| formula | space group | case | method | remark | result |
|---|---|---|---|---|---|
| orthorhombic MoTa2CN2 | Amm2 | - | GGA-PBE | - | N(E) within ~0.2 eV of EF 0.183 states/eV per atom |
| Hf4ZnSn | C2/m | - | revPBE | - | N(E) within ~0.2 eV of EF 0.457 states/eV per atom |
| tetragonal Cr2CaBaO6 | P4/mmm | -3% (001) biaxial strain, out-of-plane dimension fixed | GGA-PBEsol | not the ground state | N(E) within ~0.2 eV of EF 0.660 states/eV per atom; spin polarization P close to the Fermi level 62.78 %; average in-plane stress (tensile positive) -12.29 GPa |
| monoclinic Al5Ga3Sr2 | P2 | - | r²SCAN | - | N(E) within ~0.2 eV of EF 0.209 states/eV per atom |